Relaxed structures from a DFT study of Be on Si's site at the Si core of the basal 90° Shockley partial in SiC (P63mc)

They can include metastable forms and reference structures, such as a clean host or a free molecule. Learned potentials proposed many of the starting structures, and made any amorphous part.

The defect in the dipole's cell (BeC448Si447), relaxed in r2SCAN:
896
Lattice="19.5527 -20.1928 -1.5565 17.7566 20.1928 1.5522 0 0 12.3107" pbc="T T T"
Si 8.974 -2.386 -0.184
C 8.889 -5.504 -0.063
C 17.573 -17.965 -0.019
Si 19.367 -17.342 -0.013
C 19.453 -15.449 -0.013
Si 15.938 -14.792 -0.015
Si 21.242 -14.824 -0.013
C 15.97 -12.903 -0.014
C 21.283 -12.922 -0.013
Si 14.206 -12.271 -0.014
Si 19.512 -12.287 -0.012
Si 24.853 -12.311 -0.019
C 14.205 -10.399 -0.014
C 19.521 -10.396 -0.011
C 24.865 -10.4 -0.013
Si 12.429 -9.788 -0.015
Si 17.743 -9.764 -0.011
Si 23.083 -9.756 -0.011
Si 28.432 -9.762 -0.015
C 12.412 -7.915 -0.019
C 17.721 -7.872 -0.009
C 23.075 -7.847 -0.006
C 28.44 -7.832 -0.008
Si 8.883 -7.353 -0.035
Si 14.172 -7.281 -0.011
Si 19.491 -7.24 -0.006
Si 24.856 -7.2 -0.005
Si 30.231 -7.204 -0.016
C 14.131 -5.404 -0.007
C 19.438 -5.351 -0.003
C 24.829 -5.291 0.002
C 30.254 -5.282 -0.019
Si 10.644 -4.886 -0.018
Si 5.408 -4.813 -0.022
Si 15.876 -4.747 -0.003
Si 21.204 -4.705 -0.002
Si 32.074 -4.687 -0.013
Si 26.614 -4.628 0.026
C 10.653 -3.055 -0.007
C 5.489 -2.926 -0.019
C 15.776 -2.857 0.006
C 21.091 -2.812 -0.001
C 32.149 -2.777 -0.02
Si 13.991 -2.254 0.007
Si 3.788 -2.239 0.009
Si 19.273 -2.199 0.003
Si 24.669 -2.093 0.037
Si 30.358 -2.106 -0.034
C 13.788 -0.366 0.031
C 19.069 -0.314 0.008
C 36.003 -0.303 -0.01
C 24.404 -0.237 0.021
C 26.566 -2.701 0.074
C 4.052 -0.346 0.069
Si 5.931 0.243 0.122
Si 11.994 0.229 0.073
Si 27.321 0.573 0.165
Si 9.408 0.204 1.203
C 8.071 -3.028 1.363
C 8.969 2.095 1.413
C 20.228 -17.981 1.529
C 22.118 -15.467 1.528
C 16.802 -15.433 1.522
Si 23.919 -14.852 1.521
Si 18.582 -14.808 1.524
C 13.327 -12.879 1.525
C 18.622 -12.913 1.525
C 23.953 -12.94 1.522
Si 16.856 -12.28 1.525
Si 22.178 -12.296 1.525
C 11.549 -10.409 1.524
C 16.86 -10.397 1.526
C 22.19 -10.396 1.528
C 27.539 -10.41 1.523
Si 9.772 -9.807 1.522
Si 15.085 -9.774 1.526
Si 20.409 -9.761 1.529
Si 25.759 -9.756 1.526
C 9.765 -7.942 1.51
C 15.064 -7.892 1.526
C 20.391 -7.862 1.532
C 25.76 -7.834 1.532
Si 11.53 -7.324 1.526
Si 16.825 -7.255 1.53
Si 22.167 -7.225 1.533
Si 27.545 -7.189 1.536
C 6.256 -5.456 1.515
C 11.509 -5.463 1.53
C 16.774 -5.37 1.535
C 22.12 -5.331 1.537
C 27.549 -5.268 1.547
Si 8.029 -4.877 1.457
Si 13.243 -4.786 1.531
Si 18.529 -4.725 1.537
Si 23.893 -4.671 1.539
Si 29.368 -4.648 1.531
C 2.885 -2.871 1.54
C 13.169 -2.895 1.545
C 18.416 -2.833 1.541
C 23.78 -2.781 1.541
C 29.422 -2.735 1.528
Si 6.372 -2.358 1.526
Si 11.397 -2.31 1.528
Si 16.615 -2.216 1.547
Si 21.949 -2.174 1.542
Si 33.107 -2.172 1.522
C 1.34 -0.317 1.548
C 21.717 -0.294 1.542
C 33.345 -0.279 1.492
Si 19.916 0.326 1.546
Si 35.153 0.337 1.519
Si 29.883 0.429 1.498
C 3.351 2.193 1.549
C 19.738 2.219 1.548
C 30.066 2.304 1.544
Si 5.181 2.796 1.544
Si 10.755 2.757 1.517
Si 16.161 2.82 1.55
Si 31.854 2.901 1.535
C 5.248 4.697 1.535
C 10.69 4.66 1.532
C 16.072 4.712 1.545
C 21.403 4.746 1.549
C 31.918 4.783 1.537
Si 7.057 5.307 1.509
Si 12.472 5.315 1.541
Si 17.843 5.353 1.546
Si 28.423 5.458 1.544
C 7.077 7.229 1.527
C 12.445 7.226 1.542
C 17.8 7.25 1.545
C 23.122 7.278 1.546
C 28.427 7.322 1.539
Si 10.655 7.853 1.538
Si 16.015 7.869 1.544
Si 21.345 7.883 1.545
Si 26.651 7.915 1.545
C 10.658 9.772 1.542
C 16.007 9.765 1.544
C 21.33 9.763 1.543
C 26.644 9.776 1.537
Si 14.23 10.402 1.544
Si 19.559 10.394 1.544
Si 24.867 10.382 1.539
C 14.25 12.31 1.546
C 19.571 12.286 1.544
C 24.866 12.25 1.535
Si 16.039 12.929 1.546
Si 21.347 12.897 1.542
C 16.092 14.825 1.547
C 21.388 14.78 1.542
Si 17.889 15.449 1.548
Si 16.251 17.995 1.549
Si 27.604 -2.106 1.589
C 11.157 -0.421 1.594
C 16.399 -0.331 1.563
Si 3.15 0.302 1.566
Si 14.577 0.285 1.586
Be 24.806 0.571 1.566
C 14.387 2.178 1.553
C 24.954 2.324 1.562
Si 21.486 2.858 1.552
Si 26.645 2.96 1.609
C 26.674 4.828 1.562
Si 23.155 5.394 1.552
C 18 17.347 1.553
C 27.958 -0.207 1.675
C 6.745 -0.523 1.758
C 8.277 -0.527 2.471
Si 8.808 -2.357 2.906
Si 8.882 -7.34 3.045
C 8.878 -5.479 3.02
C 30.764 -0.245 2.98
Si 32.534 0.364 3.032
Si 7.943 2.719 2.972
C 7.955 4.641 3.026
C 17.568 -17.964 3.058
Si 19.363 -17.341 3.065
C 19.45 -15.449 3.064
Si 15.948 -14.781 3.063
Si 21.24 -14.823 3.064
C 15.976 -12.897 3.065
C 21.281 -12.921 3.064
Si 14.209 -12.274 3.066
Si 19.511 -12.287 3.065
Si 24.855 -12.313 3.058
C 14.207 -10.402 3.065
C 19.52 -10.396 3.067
C 24.866 -10.401 3.065
Si 12.432 -9.793 3.063
Si 17.742 -9.765 3.067
Si 23.084 -9.757 3.067
Si 28.432 -9.761 3.065
C 12.419 -7.925 3.059
C 17.72 -7.873 3.069
C 23.075 -7.847 3.071
C 28.44 -7.831 3.074
Si 14.174 -7.282 3.064
Si 19.489 -7.241 3.071
Si 24.856 -7.2 3.071
Si 30.231 -7.204 3.073
C 14.134 -5.405 3.066
C 19.436 -5.352 3.076
C 24.827 -5.292 3.075
C 30.255 -5.283 3.079
Si 5.408 -4.819 3.064
Si 10.618 -4.83 3.05
Si 15.876 -4.745 3.074
Si 21.201 -4.707 3.076
Si 32.08 -4.694 3.071
Si 26.61 -4.619 3.077
C 5.494 -2.941 3.072
C 10.575 -2.936 3.058
C 15.773 -2.852 3.083
C 21.084 -2.815 3.08
C 32.166 -2.796 3.071
C 26.554 -2.688 3.077
Si 3.783 -2.248 3.079
Si 13.983 -2.247 3.089
Si 19.27 -2.198 3.081
Si 24.653 -2.085 3.056
Si 30.389 -2.116 3.062
C 3.971 -0.35 3.108
C 13.704 -0.365 3.143
C 19.056 -0.314 3.079
C 35.993 -0.302 3.068
C 24.36 -0.245 3.053
Si 5.765 0.24 3.146
Si 0.499 0.321 3.089
Si 17.256 0.311 3.09
Si 22.566 0.345 3.08
C 6.068 2.131 3.067
C 11.665 2.12 3.088
C 17.077 2.204 3.086
C 22.366 2.241 3.092
C 32.698 2.256 3.066
C 27.532 2.389 3.149
Si 2.485 2.83 3.09
Si 13.458 2.782 3.092
Si 18.834 2.84 3.084
Si 24.1 2.9 3.088
Si 34.479 2.871 3.07
Si 29.271 3.011 3.092
C 13.38 4.681 3.083
C 18.746 4.729 3.084
C 24.036 4.788 3.099
C 29.301 4.857 3.078
Si 9.76 5.278 3.066
Si 15.161 5.334 3.085
Si 20.506 5.37 3.085
Si 25.783 5.435 3.097
Si 31.07 5.441 3.078
C 9.759 7.208 3.076
C 15.124 7.239 3.083
C 20.465 7.26 3.083
C 25.773 7.305 3.085
Si 7.978 7.862 3.07
Si 13.335 7.86 3.083
Si 18.686 7.876 3.083
Si 23.996 7.899 3.084
Si 29.31 7.921 3.079
C 13.332 9.768 3.083
C 18.673 9.764 3.082
C 23.985 9.767 3.079
Si 11.553 10.419 3.081
Si 16.899 10.398 3.083
Si 22.212 10.388 3.081
C 11.566 12.345 3.084
C 16.918 12.298 3.084
C 22.217 12.269 3.08
Si 18.699 12.917 3.083
Si 23.99 12.868 3.073
Si 13.364 12.952 3.083
C 18.751 14.808 3.085
C 13.406 14.855 3.083
Si 20.537 15.427 3.084
Si 15.218 15.468 3.085
C 15.319 17.368 3.085
Si 18.908 17.979 3.092
Si 11.825 0.22 3.189
Si 27.824 0.584 3.443
Si 8.34 0.213 4.294
C 8.057 -3.006 4.496
Si 29.938 0.539 4.457
C 8.797 2.081 4.503
C 20.226 -17.979 4.602
Si 22.035 -17.36 4.608
C 22.117 -15.465 4.602
C 16.803 -15.434 4.602
Si 23.919 -14.85 4.596
Si 18.583 -14.809 4.604
C 13.323 -12.887 4.604
C 18.622 -12.913 4.605
C 23.953 -12.939 4.597
Si 16.857 -12.279 4.605
Si 22.178 -12.296 4.602
C 11.55 -10.408 4.601
C 16.86 -10.397 4.606
C 22.19 -10.396 4.605
C 27.538 -10.411 4.6
Si 9.773 -9.807 4.596
Si 15.085 -9.772 4.604
Si 20.409 -9.761 4.606
Si 25.76 -9.755 4.604
C 9.766 -7.944 4.583
C 15.063 -7.889 4.605
C 20.392 -7.861 4.61
C 25.759 -7.832 4.61
Si 11.529 -7.321 4.589
Si 16.825 -7.254 4.608
Si 22.168 -7.223 4.611
Si 27.541 -7.179 4.613
C 6.256 -5.462 4.597
C 11.508 -5.457 4.583
C 16.773 -5.37 4.613
C 22.123 -5.328 4.615
C 27.53 -5.245 4.624
Si 8.02 -4.868 4.556
Si 13.249 -4.796 4.605
Si 18.528 -4.725 4.615
Si 23.9 -4.669 4.615
Si 29.331 -4.606 4.607
C 2.888 -2.865 4.62
C 13.184 -2.917 4.617
C 18.415 -2.832 4.621
C 23.804 -2.776 4.615
C 29.328 -2.631 4.601
Si 11.417 -2.364 4.628
Si 6.376 -2.299 4.609
Si 16.616 -2.216 4.622
Si 21.95 -2.172 4.617
Si 33.117 -2.175 4.601
C 1.355 -0.317 4.637
C 16.412 -0.33 4.63
C 21.679 -0.295 4.605
C 33.338 -0.281 4.587
Si 14.602 0.287 4.644
Si 19.893 0.326 4.616
Si 35.146 0.338 4.606
Si 25.082 0.379 4.601
C 3.365 2.188 4.632
C 14.403 2.18 4.626
C 19.725 2.219 4.624
C 24.96 2.283 4.644
C 30.135 2.386 4.611
Si 10.686 2.684 4.601
Si 5.201 2.781 4.627
Si 16.168 2.823 4.625
Si 21.472 2.861 4.619
Si 31.885 2.937 4.611
C 10.657 4.619 4.612
C 5.255 4.686 4.615
C 16.076 4.713 4.623
C 21.397 4.749 4.624
C 26.664 4.835 4.645
C 31.938 4.808 4.613
Si 7.064 5.293 4.588
Si 12.455 5.295 4.618
Si 17.845 5.355 4.623
Si 23.145 5.409 4.623
Si 28.424 5.451 4.627
C 7.08 7.221 4.605
C 12.437 7.215 4.619
C 17.802 7.251 4.622
C 23.117 7.287 4.622
C 28.427 7.318 4.62
Si 10.653 7.854 4.615
Si 16.016 7.869 4.621
Si 21.342 7.887 4.622
Si 26.651 7.914 4.622
C 10.657 9.773 4.619
C 16.007 9.765 4.621
C 21.328 9.766 4.62
C 26.644 9.774 4.614
Si 14.23 10.404 4.621
Si 19.558 10.395 4.621
Si 24.868 10.384 4.616
C 14.25 12.313 4.621
C 19.57 12.286 4.622
C 24.867 12.255 4.611
Si 16.039 12.93 4.622
Si 21.346 12.897 4.62
C 16.092 14.826 4.623
C 21.387 14.778 4.621
Si 17.889 15.451 4.624
C 17.998 17.35 4.63
Si 16.247 17.995 4.625
Si 27.366 -2.064 4.667
C 6.593 -0.403 4.688
Si 3.177 0.297 4.665
Si 26.661 2.976 4.675
C 11.028 -0.534 4.839
C 26.872 -0.234 4.794
C 9.485 -0.554 5.514
Si 8.975 -2.386 5.971
C 17.576 -17.965 6.135
Si 19.368 -17.342 6.142
C 19.454 -15.449 6.142
Si 15.94 -14.793 6.14
Si 21.243 -14.824 6.142
C 15.97 -12.903 6.142
C 21.283 -12.922 6.142
Si 14.207 -12.271 6.14
Si 19.512 -12.287 6.143
Si 24.853 -12.311 6.136
C 14.205 -10.399 6.141
C 19.52 -10.396 6.145
C 24.865 -10.4 6.142
Si 12.43 -9.787 6.14
Si 17.743 -9.764 6.144
Si 23.083 -9.756 6.145
Si 28.432 -9.762 6.14
C 12.412 -7.914 6.136
C 17.721 -7.872 6.147
C 23.075 -7.846 6.149
C 28.441 -7.833 6.146
Si 8.883 -7.353 6.12
Si 14.172 -7.28 6.144
Si 19.49 -7.24 6.149
Si 30.232 -7.207 6.137
C 8.889 -5.503 6.092
C 14.131 -5.404 6.149
C 30.257 -5.289 6.131
Si 10.645 -4.886 6.137
Si 5.407 -4.813 6.134
Si 32.077 -4.69 6.141
C 10.653 -3.055 6.148
C 5.488 -2.926 6.136
C 32.157 -2.784 6.133
Si 30.369 -2.111 6.118
C 24.232 -0.262 6.131
C 36 -0.303 6.14
C 30.633 -0.217 6.058
Si 22.488 0.347 6.146
Si 32.487 0.373 6.111
C 11.693 2.121 6.144
C 32.695 2.257 6.146
Si 7.954 2.722 6.091
C 7.958 4.644 6.126
Si 9.761 5.282 6.146
Si 7.978 7.862 6.147
Si 24.856 -7.199 6.15
C 19.436 -5.351 6.153
C 24.828 -5.29 6.158
Si 15.876 -4.746 6.153
Si 21.201 -4.706 6.154
Si 26.614 -4.62 6.186
C 15.777 -2.855 6.162
C 21.085 -2.813 6.158
C 26.56 -2.686 6.244
Si 13.992 -2.253 6.163
Si 3.788 -2.239 6.165
Si 19.268 -2.197 6.16
Si 24.633 -2.115 6.176
C 13.79 -0.365 6.188
C 4.052 -0.346 6.224
C 19.056 -0.312 6.168
Si 11.995 0.229 6.229
Si 0.493 0.323 6.162
Si 17.246 0.311 6.175
C 6.098 2.14 6.183
C 17.073 2.203 6.168
C 22.348 2.245 6.161
C 27.516 2.356 6.219
Si 13.47 2.794 6.157
Si 18.832 2.839 6.165
Si 24.066 2.933 6.155
Si 29.265 2.95 6.167
Si 34.479 2.869 6.152
C 13.385 4.688 6.158
C 18.745 4.728 6.164
C 24.029 4.803 6.16
C 29.294 4.822 6.162
Si 15.164 5.337 6.16
Si 20.505 5.37 6.163
Si 25.78 5.446 6.174
Si 31.063 5.428 6.154
C 9.759 7.21 6.153
C 15.126 7.24 6.16
C 20.465 7.261 6.162
C 25.77 7.312 6.164
Si 13.336 7.859 6.157
Si 18.685 7.876 6.162
Si 23.993 7.902 6.161
Si 29.311 7.924 6.156
C 13.334 9.765 6.158
C 18.672 9.765 6.161
C 23.984 9.77 6.156
Si 11.555 10.414 6.158
Si 16.899 10.398 6.16
Si 22.211 10.389 6.158
C 11.572 12.334 6.161
C 16.917 12.298 6.161
C 22.216 12.269 6.158
Si 13.367 12.949 6.162
Si 18.699 12.918 6.161
Si 23.991 12.865 6.152
C 18.751 14.809 6.162
C 13.412 14.85 6.163
Si 20.538 15.429 6.162
Si 15.22 15.467 6.163
C 15.325 17.366 6.164
Si 18.909 17.98 6.172
Si 5.931 0.243 6.277
Si 27.159 0.541 6.513
Si 9.408 0.204 7.358
C 8.071 -3.028 7.518
Si 8.029 -4.877 7.612
C 33.353 -0.28 7.644
Si 25.079 0.536 7.57
C 8.969 2.095 7.569
C 20.228 -17.98 7.685
C 22.118 -15.467 7.683
C 16.806 -15.431 7.678
Si 23.919 -14.852 7.677
Si 18.585 -14.807 7.679
C 13.327 -12.879 7.68
C 18.623 -12.912 7.681
C 23.953 -12.94 7.677
Si 16.857 -12.279 7.68
Si 22.178 -12.296 7.681
C 11.55 -10.407 7.679
C 16.86 -10.396 7.682
C 22.19 -10.395 7.683
C 27.54 -10.41 7.678
Si 9.772 -9.806 7.677
Si 15.085 -9.773 7.681
Si 20.408 -9.761 7.684
Si 25.76 -9.756 7.682
C 9.765 -7.941 7.666
C 15.064 -7.891 7.681
C 20.391 -7.862 7.687
C 25.761 -7.834 7.688
Si 11.53 -7.323 7.681
Si 16.825 -7.254 7.686
Si 22.167 -7.225 7.689
Si 27.547 -7.191 7.689
C 6.256 -5.456 7.671
C 11.509 -5.463 7.685
C 16.774 -5.37 7.691
C 22.119 -5.332 7.694
C 27.556 -5.271 7.7
Si 13.243 -4.785 7.687
Si 18.529 -4.724 7.693
Si 23.891 -4.676 7.696
Si 29.381 -4.659 7.685
C 2.885 -2.871 7.695
C 13.169 -2.895 7.7
C 18.417 -2.831 7.701
C 23.776 -2.783 7.704
C 29.452 -2.761 7.682
Si 6.372 -2.358 7.681
Si 11.398 -2.31 7.683
Si 16.615 -2.216 7.705
Si 21.94 -2.175 7.701
Si 33.113 -2.174 7.676
C 11.158 -0.42 7.75
C 1.338 -0.317 7.702
C 16.401 -0.33 7.725
C 21.697 -0.293 7.707
Si 3.149 0.302 7.721
Si 14.577 0.285 7.745
Si 19.901 0.328 7.71
Si 35.156 0.337 7.672
Si 29.927 0.395 7.659
C 3.351 2.193 7.704
C 14.388 2.178 7.71
C 19.73 2.22 7.705
C 30.085 2.289 7.702
C 24.913 2.389 7.709
Si 5.181 2.796 7.699
Si 10.756 2.757 7.672
Si 16.161 2.82 7.707
Si 21.474 2.863 7.702
Si 31.859 2.897 7.69
Si 26.659 2.998 7.742
C 5.248 4.697 7.69
C 10.69 4.66 7.687
C 16.072 4.712 7.702
C 21.399 4.749 7.704
C 31.922 4.782 7.692
C 26.666 4.852 7.721
Si 7.057 5.307 7.664
Si 12.472 5.315 7.697
Si 17.843 5.353 7.702
Si 23.148 5.404 7.706
Si 28.425 5.463 7.695
C 7.077 7.229 7.682
C 12.445 7.226 7.697
C 17.801 7.25 7.701
C 23.12 7.284 7.702
C 28.427 7.326 7.694
Si 10.656 7.853 7.694
Si 16.015 7.869 7.7
Si 21.343 7.886 7.701
Si 26.65 7.919 7.699
C 10.658 9.772 7.697
C 16.007 9.765 7.699
C 21.329 9.765 7.698
C 26.644 9.779 7.692
Si 14.23 10.402 7.699
Si 19.558 10.395 7.699
Si 24.867 10.383 7.694
C 14.25 12.31 7.7
C 19.571 12.287 7.699
C 24.866 12.251 7.69
Si 16.039 12.929 7.7
Si 21.347 12.898 7.697
C 16.092 14.825 7.702
C 21.388 14.781 7.697
Si 17.889 15.449 7.703
C 17.999 17.347 7.707
Si 16.25 17.994 7.702
Si 27.657 -2.099 7.751
C 6.744 -0.523 7.913
C 28.162 -0.242 7.868
C 8.277 -0.527 8.627
Si 8.808 -2.357 9.061
Si 7.943 2.719 9.127
C 17.571 -17.963 9.216
Si 19.364 -17.341 9.221
C 19.451 -15.448 9.22
Si 15.951 -14.778 9.217
Si 21.241 -14.823 9.22
C 15.977 -12.895 9.22
C 21.282 -12.921 9.219
Si 14.209 -12.273 9.22
Si 19.511 -12.287 9.221
Si 24.855 -12.313 9.214
C 14.207 -10.402 9.221
C 19.52 -10.396 9.223
C 24.866 -10.401 9.22
Si 12.432 -9.792 9.218
Si 17.742 -9.765 9.222
Si 23.084 -9.757 9.223
Si 28.433 -9.762 9.22
C 12.418 -7.925 9.215
C 17.72 -7.873 9.225
C 23.076 -7.847 9.226
C 28.441 -7.834 9.229
Si 8.882 -7.339 9.2
Si 14.174 -7.282 9.219
Si 19.49 -7.24 9.227
Si 24.857 -7.201 9.227
Si 30.233 -7.208 9.23
C 8.878 -5.479 9.175
C 14.134 -5.405 9.222
C 19.437 -5.351 9.232
C 24.831 -5.291 9.23
C 30.261 -5.29 9.236
Si 5.408 -4.818 9.22
Si 10.618 -4.83 9.205
Si 15.875 -4.745 9.23
Si 21.202 -4.706 9.235
Si 32.085 -4.698 9.226
Si 26.619 -4.628 9.227
C 5.494 -2.94 9.228
C 10.575 -2.936 9.213
C 15.772 -2.852 9.239
C 21.088 -2.813 9.243
C 32.178 -2.802 9.228
C 26.573 -2.695 9.225
Si 3.783 -2.248 9.235
Si 13.982 -2.247 9.245
Si 19.272 -2.199 9.242
Si 24.682 -2.119 9.211
Si 30.409 -2.115 9.216
C 35.993 -0.301 9.225
C 24.425 -0.235 9.171
C 30.817 -0.249 9.155
Si 0.499 0.321 9.245
Si 22.572 0.359 9.22
Si 32.562 0.363 9.197
C 6.067 2.131 9.222
C 11.666 2.12 9.244
C 17.08 2.204 9.245
C 22.362 2.245 9.244
C 32.71 2.257 9.223
Si 2.486 2.83 9.246
Si 13.458 2.782 9.248
Si 18.837 2.841 9.245
Si 34.485 2.873 9.225
Si 29.28 3.009 9.231
C 7.955 4.641 9.182
C 13.38 4.681 9.238
C 18.747 4.729 9.242
C 29.302 4.857 9.229
Si 9.76 5.278 9.221
Si 15.161 5.334 9.241
Si 20.507 5.37 9.244
Si 31.072 5.442 9.23
C 9.759 7.208 9.231
C 15.124 7.238 9.239
C 20.466 7.261 9.24
C 25.771 7.315 9.242
Si 7.978 7.862 9.225
Si 13.335 7.86 9.238
Si 18.686 7.876 9.239
Si 23.993 7.903 9.241
Si 29.311 7.924 9.233
C 13.332 9.767 9.238
C 18.673 9.765 9.238
C 23.983 9.77 9.235
Si 11.553 10.418 9.236
Si 16.899 10.398 9.238
Si 22.211 10.39 9.237
C 11.567 12.343 9.239
C 16.917 12.298 9.239
C 22.216 12.27 9.235
Si 18.699 12.917 9.239
Si 23.99 12.868 9.229
Si 13.365 12.95 9.238
C 18.751 14.808 9.241
C 13.409 14.852 9.238
Si 20.537 15.427 9.239
Si 15.219 15.467 9.24
C 15.323 17.366 9.24
Si 18.907 17.979 9.247
C 13.703 -0.365 9.3
C 3.97 -0.35 9.263
C 19.069 -0.314 9.25
Si 5.765 0.24 9.301
Si 11.824 0.22 9.345
Si 17.262 0.311 9.254
C 27.531 2.384 9.283
Si 24.073 2.933 9.257
C 24.033 4.804 9.255
Si 25.781 5.451 9.254
Si 27.883 0.575 9.546
Si 8.34 0.213 10.449
Si 29.975 0.555 10.604
C 9.766 -7.944 10.739
Si 11.528 -7.321 10.745
C 11.508 -5.457 10.738
Si 8.02 -4.868 10.711
C 8.057 -3.006 10.652
C 8.796 2.081 10.658
Si 7.064 5.293 10.743
C 20.227 -17.979 10.759
Si 22.036 -17.36 10.764
C 22.118 -15.465 10.758
C 16.802 -15.433 10.757
Si 18.583 -14.808 10.76
Si 23.919 -14.85 10.752
C 13.323 -12.885 10.758
C 18.622 -12.913 10.76
C 23.953 -12.939 10.752
Si 16.857 -12.279 10.76
Si 22.178 -12.295 10.758
C 11.55 -10.408 10.757
C 16.86 -10.396 10.762
C 22.191 -10.395 10.761
C 27.539 -10.411 10.755
Si 9.773 -9.807 10.753
Si 15.085 -9.772 10.759
Si 20.409 -9.76 10.762
Si 25.76 -9.756 10.759
C 15.063 -7.889 10.76
C 20.394 -7.86 10.765
C 25.76 -7.833 10.765
Si 16.825 -7.254 10.764
Si 22.171 -7.222 10.766
Si 27.543 -7.183 10.767
C 6.256 -5.462 10.752
C 16.773 -5.37 10.768
C 22.128 -5.325 10.771
C 27.534 -5.25 10.777
Si 13.249 -4.797 10.761
Si 18.528 -4.725 10.771
Si 23.906 -4.664 10.772
Si 29.336 -4.611 10.76
C 2.888 -2.865 10.775
C 13.183 -2.917 10.772
C 18.414 -2.834 10.777
C 23.824 -2.762 10.774
C 29.334 -2.633 10.751
Si 11.416 -2.364 10.783
Si 6.375 -2.299 10.764
Si 16.616 -2.217 10.779
Si 21.969 -2.174 10.776
Si 33.12 -2.174 10.76
Si 27.386 -2.092 10.811
C 6.593 -0.403 10.843
C 1.355 -0.317 10.793
C 16.413 -0.331 10.787
C 21.755 -0.29 10.776
C 33.349 -0.28 10.757
Si 3.177 0.297 10.82
Si 14.602 0.287 10.801
Si 19.927 0.328 10.783
Si 35.153 0.339 10.768
Si 25.124 0.399 10.773
C 3.365 2.188 10.788
C 14.403 2.18 10.782
C 19.737 2.219 10.784
C 24.967 2.291 10.781
C 30.144 2.401 10.762
Si 10.686 2.684 10.756
Si 5.201 2.781 10.782
Si 16.169 2.824 10.782
Si 21.482 2.86 10.789
Si 31.896 2.944 10.761
Si 26.662 2.992 10.795
C 10.656 4.619 10.767
C 5.255 4.686 10.77
C 16.076 4.713 10.779
C 21.401 4.747 10.783
C 26.666 4.842 10.794
C 31.942 4.814 10.767
Si 12.455 5.295 10.774
Si 17.846 5.355 10.78
Si 23.148 5.409 10.79
Si 28.426 5.457 10.775
C 7.08 7.221 10.76
C 12.437 7.215 10.774
C 17.802 7.251 10.778
C 23.118 7.287 10.781
C 28.428 7.321 10.773
Si 10.654 7.854 10.771
Si 16.016 7.869 10.777
Si 21.343 7.887 10.779
Si 26.651 7.916 10.779
C 10.658 9.772 10.774
C 16.007 9.765 10.777
C 21.328 9.766 10.776
C 26.644 9.776 10.77
Si 14.23 10.404 10.776
Si 19.558 10.395 10.777
Si 24.868 10.385 10.772
C 14.249 12.313 10.778
C 19.57 12.286 10.777
C 24.867 12.255 10.767
Si 16.039 12.93 10.778
Si 21.346 12.897 10.775
C 16.092 14.826 10.779
C 21.387 14.779 10.776
Si 17.889 15.451 10.78
C 17.999 17.35 10.786
Si 16.248 17.995 10.781
C 26.908 -0.247 10.885
C 11.027 -0.534 10.994
C 9.484 -0.554 11.669
C 30.61 -0.207 12.226
Si 7.954 2.722 12.246
Si 0.495 0.323 12.319
Si 17.253 0.31 12.328
Si 22.587 0.356 12.334
Si 32.486 0.377 12.273
C 6.098 2.14 12.338
C 11.692 2.121 12.299
C 17.077 2.203 12.323
C 22.374 2.245 12.323
C 32.692 2.26 12.303
C 27.516 2.361 12.345
Si 13.47 2.794 12.312
Si 18.837 2.838 12.323
Si 24.107 2.906 12.342
Si 34.479 2.87 12.308
Si 29.281 2.971 12.31
C 7.958 4.644 12.281
C 13.385 4.688 12.313
C 18.746 4.727 12.319
C 24.039 4.79 12.318
C 29.293 4.83 12.313
Si 9.761 5.282 12.301
Si 15.164 5.337 12.315
Si 20.508 5.368 12.321
Si 25.784 5.438 12.335
Si 31.066 5.432 12.308
C 9.759 7.21 12.308
C 15.125 7.24 12.315
C 20.466 7.259 12.318
C 25.773 7.307 12.32
Si 7.978 7.862 12.302
Si 13.336 7.859 12.312
Si 18.686 7.876 12.317
Si 23.996 7.9 12.318
Si 29.31 7.923 12.312
C 13.334 9.766 12.314
C 18.673 9.764 12.316
C 23.985 9.768 12.312
Si 11.555 10.414 12.315
Si 16.899 10.398 12.316
Si 22.212 10.388 12.314
C 11.572 12.334 12.319
C 16.917 12.298 12.317
C 22.217 12.269 12.313
Si 13.367 12.949 12.319
Si 18.699 12.918 12.316
Si 23.991 12.865 12.308
C 18.751 14.809 12.318
C 13.413 14.85 12.322
Si 20.538 15.429 12.318
Si 15.221 15.466 12.32
C 15.327 17.366 12.322
Si 18.91 17.98 12.328
